Computed values

Task: estimate the r²SCAN result for Fe6 Ga6 Mn1 (space group Immm, no. 71).
Answer: bulk modulus 130 GPa

Task: estimate the r²SCAN result for Ca1 Nb1 O11 Ta3 (space group P6_322, no. 182).
Answer: bulk modulus 186 GPa

Task: estimate the r²SCAN result for N4 Ti1 Y5 (space group C2/m, no. 12).
Answer: bulk modulus 110 GPa

Task: estimate the r²SCAN result for Al2 Ge1 La2 (space group Cmcm, no. 63).
Answer: bulk modulus 67 GPa

Q: What does r²SCAN give for TcGaSi (space group I4mm)?
A: The bulk modulus is 202 GPa.

Task: estimate the r²SCAN result for V2O3(SO4)2 (space group C2/c).
Answer: bulk modulus 36 GPa

Task: estimate the r²SCAN result for Ir3 Rh1 S6 Sn6 (space group R-3, no. 148).
Answer: bulk modulus 111 GPa

Q: What does r²SCAN+rVV10 give for Cu3 S2 Tl1 (space group C2/m, no. 12)?
A: The bulk modulus is 58 GPa.